Computed values

Within SevenNet-0 (machine-learned potential), Co5Pd (No. 155) (uniaxial strain ε = -1% along [1-100]) is found to have an E_strained − E_unstrained of 0.429 meV/atom and a uniaxial tensile stress (negative in compression) of -1.193 GPa. Within r²SCAN, ordered CuGa0.5In0.5O2 (No. 164) (remark: doubtful) is found to have a m_h* (harmonic average over directions) of 3.085 m₀. ordered Sr0.5Ca0.5Cd2As2 (No. 12) was studied in GGA-PBEsol, where its compression modulus equals 54 GPa. Within r²SCAN, ordered TaAs0.5P0.5 (No. 44) ((001) plane strained biaxially by -3%) is found to have an electronic density of states near the Fermi level (within about 0.2 eV) of 0.116 states/eV per atom, an E_strained − E_unstrained of 36.73 meV/atom and an avg. in-plane stress (+ = tension) of -12.07 GPa.